Calculated properties

Q: What does r²SCAN give for the (001) surface of Sr (Im-3m) (21.0 Å film) (remark: doubtful)?
A: The density of states within about 0.2 eV of the Fermi level is 1.563 states/eV per atom.

Task: estimate the GGA-PBEsol result for a (100) slab of MoTi5N6 (C2/m) (4.5 Å slab).
Answer: density of states within about 0.2 eV of the Fermi level 0.733 states/eV per atom